With HSE06 on r²SCAN geometries, we obtain for an In atom (bonded to 5 O and 1 H; to 6 O without the defect; 2.11 Å from the defect) at an O vacancy holding one H (charge +1; as H on metal; the missing O was bonded to 3 In and 1 Ga; nearest metals Ga at 1.9 Å, In at 2.2 Å, In at 2.4 Å, In at 2.6 Å and Ga at 3.6 Å) in amorphous InGaZnO4 (remark: such values missed their lab check, which had only other elements; a learned potential made the glass) a ¹¹⁵In nuclear quadrupole coupling constant (C_Q) of 194 MHz.